## gas-phase reaction AlH2(MeCp) → AlH2 + MeCp
ωB97M(2)//PBE0-D3(BJ) results
remark: not checked against measurements
enthalpy of reaction at 298 K: 341.2 kJ/mol

## wz-Al0.67Sc0.33N containing substitutional C and O at anion-site fractions of 2.08% and 2.08%, respectively, zero pressure, one Al32Sc16CN46O SQS
LDA results
remark: the same calculation in HSE06 missed its lab check
calculated bandgap energy (counting any defect levels): 2.4 eV

## CdI2-type HfS2, indium substitutional on hafnium (In(Hf))
HSE06 results
nearest-neighbour In–S distance, charge state -1: 2.61 Å
indium displacement from the lattice site in the -1 charge state: 0.00 Å

## amorphous InGaZnO_x (In/Ga/Zn molar ratio 3/2/1), Ga atom (neighbours O at 1.83, 1.83, 1.86 and 1.93 Å; nearest metal In at 2.95 Å; 4.88 Å from the defect) at an O vacancy (charge +1; the missing O was bonded to 1 In, 1 Ga and 1 Zn; nearest metals In at 2.2 Å, Ga at 2.5 Å, Zn at 2.6 Å, Zn at 2.7 Å and In at 3.4 Å)
LAK on r²SCAN geometries results
remark: not checked against measurements; a learned potential made the glass; it may ionize in a larger cell; the isotropic part lacks core polarization; this form is never the stable one in HSE06
Ga-69 isotropic HFCC: 145 MHz
⁶⁹Ga principal hyperfine coupling (smallest in magnitude): 142 MHz
intermediate-magnitude ⁶⁹Ga A-tensor principal component: 143 MHz
largest-magnitude principal component of the gallium-69 hyperfine interaction: 151 MHz